1. Ba5SrS6 (C2/m, no. 12), at 600 K: r2SCAN+rVV10 κL along a 2.4 W/m-K, lattice thermal conductivity along [010] 2.3 W/m-K, κ_lat (c axis) 2.4 W/m-K
2. RbTbS2 (R-3m, no. 166), at 300 K: r2SCAN+rVV10 lattice contribution to the thermal conductivity 4.5 W/m-K, phonon thermal conductivity of the isotopically pure crystal 4.6 W/m-K, κL at 100 nm grain size 3.3 W/m-K, lattice thermal diffusivity (D_lat) 3.2 mm²/s, CV per unit volume 1.44 MJ/(m³ K), heat-capacity-weighted relative anharmonic linewidth (% of phonon frequency) 1.6
3. Sr5N2Se2 (C2/m), at 300 K: r2SCAN+rVV10 κL along a 2.0 W/m-K, lattice thermal conductivity along [010] 2.4 W/m-K, κ_lat (c axis) 1.8 W/m-K
4. V2O2(CN2) (P-3m1, no. 164), at 600 K: r2SCAN lattice contribution to the thermal conductivity 4.7 W/m-K, phonon thermal conductivity of the isotopically pure crystal 4.7 W/m-K, κL at 100 nm grain size 4.1 W/m-K, lattice thermal diffusivity (D_lat) 1.3 mm²/s, CV per unit volume 3.52 MJ/(m³ K), heat-capacity-weighted relative anharmonic linewidth (% of phonon frequency) 3.3